GGA-PBEsol run on ZrHfCN (space group R3m) finished: density of electronic states g(E) within roughly 0.2 eV on either side of the Fermi level = 0.238 states/eV per atom, average Fermi velocity = 8.497 10⁵ m/s